DFT results

Task: estimate the r2SCAN result for Lu₅Co₄Ge₁₀ (space group #127).
Answer: mean Bader effective charge QB of Lu 1.63 e, mean Bader effective charge QB of Co -0.55 e and mean Bader effective charge QB of Ge -0.59 e

Task: estimate the r2SCAN result for Hf₂Al₃Ge₂ (space group #12).
Answer: mean Bader effective charge QB of Hf 1.11 e, mean Bader effective charge QB of Al 0.26 e and mean Bader effective charge QB of Ge -1.51 e

Task: estimate the r2SCAN result for Au₇Ge (space group #225).
Answer: mean Bader effective charge QB of Au -0.07 e and mean Bader effective charge QB of Ge 0.47 e

Q: What does r2SCAN+rVV10 give for C₁₆H₁₈CuO₁₀ (space group #2)?
A: The mean Bader effective charge QB of Cu is 1.24 e, the mean Bader effective charge QB of H is 0.34 e, the mean Bader effective charge QB of C is 0.31 e and the mean Bader effective charge QB of O is -1.24 e.

Q: What does r2SCAN give for La2InO2 (space group I4/mmm)?
A: The mean Bader effective charge QB of La is 1.92 e, the mean Bader effective charge QB of In is -1.10 e and the mean Bader effective charge QB of O is -1.37 e.

Task: estimate the r2SCAN+rVV10 result for Rb₃Y₂NpTe₆ (space group #12).
Answer: mean Bader effective charge QB of Rb 0.78 e, mean Bader effective charge QB of Y 1.89 e, mean Bader effective charge QB of Np 1.69 e and mean Bader effective charge QB of Te -1.30 e

Task: estimate the r2SCAN+rVV10 result for K₄Ce₃MnSe₈ (space group #166).
Answer: mean Bader effective charge QB of K 0.80 e, mean Bader effective charge QB of Ce 1.85 e, mean Bader effective charge QB of Mn 1.22 e and mean Bader effective charge QB of Se -1.24 e

Task: estimate the r2SCAN result for Ba2NiCoN2 (space group Pmmm).
Answer: mean Bader effective charge QB of Ba 1.27 e, mean Bader effective charge QB of Ni 0.14 e, mean Bader effective charge QB of Co 0.23 e and mean Bader effective charge QB of N -1.46 e